First-principles data

| crystal | symmetry | system | functional | remark | result |
|---|---|---|---|---|---|
| NRhTi3 | Cmcm | P interstitial defect (P(i)) | DFT (r2SCAN) | - | binding energy of one added P atom -0.62 eV; volume that one added P atom takes up 17.6 Å³; change of the cell's net moment with one P atom added 0.00 μB |
| Fe2Pd | Fd-3m | interstitial P | DFT (r2SCAN) | - | binding energy of one added P atom -0.98 eV; volume that one added P atom takes up 18.4 Å³; change of the cell's net moment with one P atom added -1.27 μB |
| C2Hf8O | C2/m | P interstitial defect (P(i)) | DFT (r2SCAN) | - | binding energy of one added P atom 1.23 eV; volume that one added P atom takes up 13.9 Å³; change of the cell's net moment with one P atom added 0.00 μB |
| WC-type NNb | P-6m2 | P interstitial defect (P(i)) | DFT (r2SCAN) | - | binding energy of one added P atom -9.87 eV; volume that one added P atom takes up 16.5 Å³; change of the cell's net moment with one P atom added 0.58 μB |
| C2Hf3O | C2/m | P interstitial defect (P(i)) | DFT (r2SCAN) | with one O atom pushed out of its site, with the framework broken | binding energy of one added P atom -0.97 eV |
| ordered NiGe0.125Si0.875 | P-1 | P interstitial defect (P(i)) | DFT (r2SCAN) | with the framework broken | binding energy of one added P atom -2.59 eV |
| Zr4N | Cmce | interstitial P | DFT (r2SCAN) | - | binding energy of one added P atom 2.21 eV; volume that one added P atom takes up 17.4 Å³; change of the cell's net moment with one P atom added 0.00 μB |
| MoRu3 | P-6m2 | P interstitial defect (P(i)) | DFT (r2SCAN) | - | binding energy of one added P atom -1.87 eV; volume that one added P atom takes up 17.5 Å³; change of the cell's net moment with one P atom added 0.00 μB |
| HfTaN2 | Pbcm | interstitial P | DFT (r2SCAN) | with one N atom pushed out of its site | binding energy of one added P atom -5.62 eV; volume that one added P atom takes up 20.7 Å³ |
| ordered Hg0.2Cd0.8S | R3m | P interstitial defect (P(i)) | r2SCAN+rVV10 | - | binding energy of one added P atom -2.18 eV; volume that one added P atom takes up 19.1 Å³; change of the cell's net moment with one P atom added 1 μB |
| MnP-type IrSi | - | P interstitial defect (P(i)) | DFT (r2SCAN) | with one Si atom pushed out of its site, with the framework broken | binding energy of one added P atom -1.41 eV |
| OZn2Zr3 | P4132 | P interstitial defect (P(i)) | DFT (r2SCAN) | - | binding energy of one added P atom 0.01 eV; volume that one added P atom takes up 17.3 Å³; change of the cell's net moment with one P atom added -3.31 μB |